Q: What does r2SCAN+rVV10 give for monoclinic CsPrTiS4 (P21/m, monoclinic)?
A: The m_e*[010] is 1.0 m_e, the effective mass m_n* for electrons 11° away from the c axis is 4.0 m_e and the electron mass in a direction 11° away from the perpendicular to the b–c plane is 5.7 m_e.